Calculated properties

compound, symmetry, case, functional, remark, result
H-terminated Si(111) (one H per surface Si atom), -, "etch step (*Si)GeHCl2 + HF(g) → *SiH + GeHCl2F(g) (HF breaking the last Ge-Si back bond), 1.15 nm² cell", HSE06-D3(BJ)//r2SCAN+rVV10 with a ωB97M-V cluster correction, r2SCAN+rVV10 missed its lab check on barriers, activation energy from the adsorbed state 2.31 eV; transition state energy ETS referenced to the free reactants 2.07 eV; reverse activation energy relative to the adsorbed products 2.23 eV
zinc(II) oxide (ZnO), -, "carbon dopant on an oxygen site, neutral, 2 unpaired electrons, averaged over directions", PBEsol (partly with r2SCAN force constants) + T-matrix and Boltzmann transport, "the same calculation in r2SCAN missed its lab check; leaves out scattering by the defect's spin or reorientation; the change in the bonds probably reaches beyond the atoms calculated; from a small supercell, whose images affect the defect strongly", "κ_lat(300 K) at a defect concentration of 1×10¹⁷ cm⁻³ 46.4 W m⁻¹ K⁻¹; kL (300 K, defect conc. 1e18 cm⁻³) 46.2 W m⁻¹ K⁻¹; phonon contribution to the thermal conductivity at 300 K with 1 × 10¹⁹ defects per cm³ 45.1 W m⁻¹ K⁻¹; lattice thermal conductivity at 300 K for a defect concentration of 1 × 10²⁰ cm⁻³ 37.0 W m⁻¹ K⁻¹; phononic thermal conductivity at 300 K with 1 × 10²¹ defects per cubic centimetre 17.8 W m⁻¹ K⁻¹"
rearrangement of adsorbed Ta(NH2)F4 to adsorbed Ta(HF)(NH)F3 on the N-terminated (10-11) surface of ε-TaN, -, -, optB88-vdW//rev-vdW-DF2, this method puts whole depositions too far uphill, energy of reaction with all species adsorbed separately 0.83 eV
niobium mononitride (NbN), P-6m2, "aluminum dopant on a niobium site, rich limits set by the pure elements or spontaneous vacancies, ignoring other compounds", RPBE on r2SCAN geometries, not checked against measurements, "defect formation energy of dissolved Al, Nb-rich chemical potentials, bulk Al reference 2.40 eV; defect formation energy of dissolved Al, N-rich chemical potentials, bulk Al reference 0.49 eV"
the gas-phase reaction WF6(PH3) → WF6 + PH3, -, -, ωB97M-V//PBE0-D3(BJ), this method missed its lab check; a ligand is only loosely held, reaction enthalpy for bond cleavage at 298 K 0.2 kJ mol⁻¹; Gibbs free energy change of the reaction at 298 K and 1 bar -23 kJ mol⁻¹; Gibbs free energy change of the reaction at 500 K and 1 bar -44 kJ mol⁻¹; Gibbs free energy change of the reaction at 700 K and 1 bar -65 kJ mol⁻¹
an extra In atom in amorphous SiO2 with one OH group to six Si, -, "charge +2, mean over cells' lowest sites", r2SCAN, this method missed its lab check; the glass is a bond-switching model, shortest interatomic distance from In 2.26 Å
"hexafluorobutadiene adsorbed on hydroxylated α-Al2O3(0001), with 15.3 bridging OH per nm²", -, "coverage 0.73 per nm², intact", r2SCAN+rVV10, -, "E_def,surf 0.03 eV; distortion energy of the adsorbate, E_dist,ads 0.07 eV; interaction energy of the deformed adsorbate and surface -0.80 eV; E_ads,nl (nonlocal dispersion part of the adsorption energy) -0.40 eV"
amorphous indium gallium zinc oxide with an atomic ratio of In:Ga:Zn = 2:3:1, -, "O atom (bonded to 1 In and 2 Ga; 3.42 Å from the defect) at interstitial H (charge +1; as a hydroxyl; nearest metals Ga at 2.4 Å, In at 2.6 Å, In at 2.9 Å, Zn at 3.0 Å and Ga at 3.1 Å)", r2SCAN, such values missed their lab check; a learned potential made the glass; includes a lasting rearrangement of the glass, oxygen-17 quadrupolar coupling C_Q 6.46 MHz; asymmetry parameter of the nuclear quadrupole interaction 0.08
bare Ru(0001) slab, -, "reaction Hf(NEtMe)4 → C12H31HfN4* + H* (by C-H scission; Hf(NEtMe)4 = tetrakis(ethylmethylamido)hafnium) at a full inhibitor layer of ethanol (bound by EtOH → C2H5O* + ½ H2; 5.7 per nm²), less one molecule per cell,, 1.57 nm² cell", optB88-vdW//r2SCAN+rVV10, not checked against measurements, "ΔETS (vs. separated reactants) 0.04 eV; activation barrier from the adsorbed state 1.02 eV; shift of the transition-state energy by the inhibitor, inhibited less uninhibited surface, each at its best site 2.66 eV; energy change of reaction from isolated reactants to adsorbed products -0.58 eV"
"slab model of the monoclinic HfO2 (110) surface (P21/c, free-standing, 8 cation layers)", -, with 3 H2O taken up on each face per 38 Å² cell, r2SCAN+rVV10, not checked against measurements, average bond length of surface OH bridging 3 metal atoms 2.26 Å; average Bader charge of surface OH bonded to 3 cations -0.69 e; average bond length d_avg between surface H2O and its 1 coordinating cation 2.19 Å; average q_Bader of surface H2O bound to 1 cation -0.01 e
amorphous In-Ga-Zn oxide (In:Ga:Zn = 4:2:3), -, "O atom (bonded to 2 In and 1 Ga; 2.80 Å from the defect) at interstitial H (charge +1; as a hydroxyl; nearest metals Zn at 2.4 Å, Zn at 2.5 Å, Zn at 2.6 Å, In at 2.8 Å and In at 3.6 Å)", r2SCAN, "not checked against measurements; a learned potential made the glass; includes a lasting rearrangement of the glass; without the cell's charged background, about 0.2 eV higher per unit of positive charge; with the core hole its sign may differ", O 1s XPS binding energy shift (initial-state approximation) referenced to the mean of all O sites in the defect-free film -0.10 eV; change in the atom's initial-state O 1s binding energy on introducing the defect -0.61 eV
"amorphous SiO2 with 4.1 OH per nm², carrying the product of O-H* + RuCp2 → O-Ru(C5H5)* + CpH", -, "H2 adsorbed, 1.45 nm² cell, gas at 10 Pa", transition-state theory on optB88-vdW//r2SCAN+rVV10, not checked against measurements; one patch of a glass that a learned potential made; the precursor's own reaction is doubtful; the slab has a lower form, "log10 θ_mol,eq (fractional, non-reactive) at 250 °C -7.9"
W(110) whose terrace holds 8.0 O atoms per nm², -, "etch step *WO2 + *O → WO3(g) (the W is an adatom, and takes O from the terrace), 1.13 nm² cell", r2SCAN+rVV10, -, "W-O separation at the saddle point (bond formed in the reaction) 2.37 Å; W–O separation at the saddle point (shortest of 3 bonds broken in the reaction) 2.06 Å; W–O separation at the saddle point (longest of 3 bonds broken in the reaction) 2.68 Å; ω_imag at the TS, lower bound on its absolute value 168 1/cm"
bulk Ga2O3, C2/m, etch reaction 1/2 Ga2O3(s) + 3 Hacnac(g) → Ga(acnac)3(g) + 1.5 H2O(g) (acnac = 4-iminopent-2-en-2-olate), ωB97M-V//r2SCAN+rVV10, only r2SCAN+rVV10 has a lab check's verdict, ΔE_overall per atom removed 0.38 eV
TS geometry for migration of atomic hydrogen into the NiAl(110) surface terminated by both Al and Ni, -, "1.4 H atoms/nm², between its most stable site up to 2.15 Å deep and that 2.15 to 4.3 Å deep", rev-vdW-DF2, -, H z-coordinate relative to the top atoms of the clean slab (positive towards vacuum) -2.20 Å; distance between H and the closest Ni atom 1.55 Å; distance between H and the closest Al atom 1.75 Å; net charge on hydrogen (Bader partitioning) -0.62 e
a (101) superlattice of rutile TiO2 and GeO2, -, "1 and 1 cation planes in turn, stress-free, space group P21/c, the ideal rutile cell's axes", PBEsol on r2SCAN+rVV10 geometries, not checked against measurements, mean Z*aa(O) -2.61 e; average Born dynamical charge of O along b -2.62 e; mean Born effective charge Z*cc of O -2.98 e
Al in place of one Mo atom 0.7 Å below the stepped Mo(321) surface, -, -, BEEF-vdW on rescaled rev-vdW-DF2 geometries, the same calculation in rev-vdW-DF2 missed its lab check on pure metals, Al_Mo defect formation energy with chemical potentials from solid Al and solid Mo -1.25 eV; segregation energy relative to the equivalent site 4.0 Å below the surface (negative if this site is favored) -0.72 eV
silicon carbodiimide nitride (Si2CN4), Aea2, "boron dopant on a nitrogen site, on the 8b site with 1 C neighbours at a mean 1.21 Å", HSE06, -, "closest boron–carbon distance, charge state +2 1.58 Å; off-centre displacement of the B atom at charge +2 1.26 Å; closest boron–carbon distance, charge state +1 1.47 Å; off-centre displacement of the B atom at charge +1 0.99 Å; closest boron–carbon distance, charge state 0 1.39 Å; off-centre displacement of the B atom at charge 0 0.09 Å"
initially clean Al(110) after adsorption of 2.2 Br atoms per nm², -, 0.90 nm² cell, r2SCAN+rVV10, this method missed its lab check on level shifts, φ 5.05 eV; ΔWF vs. unmodified surface 0.88 eV
vapor-phase elimination of atomic Cl from SnCl(OH)3 to give Sn(OH)3, -, -, CCSD(T)//ωB97X-D3(BJ), not checked against measurements, bond dissociation energy (BDE) at 0 K 3.79 eV
gaseous MoSF, -, name: fluorosulfidomolybdenum, ωB97M-V//ωB97X-D3(BJ), not checked against measurements; a ground state's spin is unsure, adiabatic electron affinity Eea 1.72 eV; VDE of the anion 1.94 eV
amorphous Si36F8O68 representing fluorosilicate glass (SiOF) with 7 at.% F, -, "one H2O molecule, at one cell's lowest site, centred 2.85 Å from the nearest atom of the undisturbed glass, closest contact H to F 1.93 Å", PBE0-D3(BJ) on r2SCAN+rVV10 geometries, not checked against measurements; the glass is a bond-switching model, "gas insertion energy E_ins (w.r.t. the free gas, negative for binding) -0.42 eV"
free-standing slab model of the anatase (I41/amd) TiO2 (101) surface containing 4 cation layers, -, bare, one-shot HSE06 on r2SCAN+rVV10 orbitals and geometries, not checked against measurements, γ_surf (mean of both faces) 0.57 J/m²
gas-phase dissociative electron attachment e⁻ + Rh(NMe2) → Rh⁻ + NMe2, -, -, ωB97M-V//ωB97X-D3(BJ), not checked against measurements; an atom's spin-orbit lowering may be too small, thermochemical threshold at 0 K 1.30 eV
amorphous indium gallium zinc oxide with an atomic ratio of In:Ga:Zn = 5:1:3, -, "O atom (neighbours Zn at 1.92 Å (which has 4 O), Ga at 1.94 Å (5 O), In at 2.19 Å (5 O), In at 2.35 Å (6 O); 3.21 Å from the defect) at an O vacancy (charge +2; the missing O was bonded to 1 Ga and 2 Zn; nearest metals Zn at 2.4 Å, Ga at 2.5 Å, Zn at 2.7 Å, Zn at 3.0 Å and Zn at 3.4 Å)", LAK ΔSCF on r2SCAN geometries, "not checked against measurements; a learned potential made the glass; includes a lasting rearrangement of the glass; without the cell's charged background, about 0.2 eV higher per unit of positive charge", O 1s binding energy relative to the average for oxygen in the defect-free film 0.28 eV
zinc-blende GeSi, -, strontium dopant on a germanium site, DD-RSH-CAM, not converged with the cell's size, "PL FWHM (300 K, electron capture, initial charge 0) 0.21 eV"
unsupported 6-cation-layer (010) slab cleaved from ferroelectric o-ZrO2 (Pca21), -, "polar axis c, with 1 × (O replaced by 2 Cl) on each face per 27 Å² cell", r2SCAN+rVV10, not checked against measurements, "layer-averaged bond length for cation layer 1 (layer 1 outermost, both faces averaged) 2.220 Å; layer-averaged bond length for cation layer 2 (layer 1 outermost, both faces averaged) 2.150 Å; layer-averaged bond length for cation layer 3 (layer 1 outermost, both faces averaged) 2.150 Å"
formation of 2 carbon adatoms from surface-bound C2 on the Si-terminated (111) facet of NiSi2, -, -, rev-vdW-DF2, not checked against measurements, energy of reaction with all species adsorbed separately 1.83 eV
gas-phase reaction RhCp(CO)(SMe2) → RhCp(CO) + Me2S, -, -, ωB97M(2)//PBE0-D3(BJ), not checked against measurements; a ground state's spin is unsure, reaction enthalpy for bond cleavage at 298 K 188.1 kJ mol⁻¹
dinickel silicide (Ni2Si), Pnma, "bound O–vacancy pair, with the vacancy on the Ni site,, the lowest of the inequivalent Ni sites, O next to 2 Si and 2 Ni", r2SCAN, -, minimum O-Si distance 1.71 Å; minimum O-Ni distance 2.06 Å; off-center displacement of O from the vacancy at the nearest ideal Ni site 1.56 Å
BAs, F-43m, "in tension along [111], other stresses relaxed", PBEsol, -, true stress in tension at 15% strain 29.3 GPa; true stress in tension at 17.5% strain 28.7 GPa; true stress in tension at 20% strain 24.7 GPa
reaction Al(N(CH3)2)3* → Al(N(CH3)2)2* + N(CH3)2* on Al-terminated γ-TiAl(110), -, -, harmonic transition-state theory on RPBE//rev-vdW-DF2, -, log10 of the forward rate constant in s⁻¹ at 200 °C 5.9; log10 of the forward rate constant in s⁻¹ at 300 °C 7.1; log10 of the forward rate constant in s⁻¹ at 400 °C 7.9; log10 of the reverse reaction rate per site in s⁻¹ at unit coverages and 300 °C 3.0; log₁₀ of the surface reaction probability per collision from the gas phase at 300 °C -4.2